bare α-quartz SiO2(0001), closed by siloxane bridges, band of the rock of CH3 bonded to N (the 3rd highest in wavenumber of 4 such; one mode per cell) at the reacting site after the step SiMe3(NMe2) → SiMe3* + NMe2*, 1.4 nm² cell | rev-vdW-DF2 (remark: not checked against measurements; the product may have lower forms) | infrared intensity (per cell, field normal to the surface): 0.0 km/mol
silicon (111) surface terminated with one OH group per outermost atom, band of the Si-O stretch of OH bonded to Si (5 modes per cell) at the reacting site before the step O-H* + SiMe3(NMe2) → O-SiMe3* + HNMe2, slab model with a cell area of 1.2 nm² | rev-vdW-DF2 (remark: not checked against measurements; an idealized termination) | infrared intensity (per cell, field normal to the surface): 190 km/mol